r²SCAN+U gives Bi₃O₃₂V₁₆ in P1, #1 a formation energy from the elements of -2.35 eV per atom.
r²SCAN+U predicts that CuCrO3 in Im-3 has a formation energy from the elements of -1.45 eV per atom.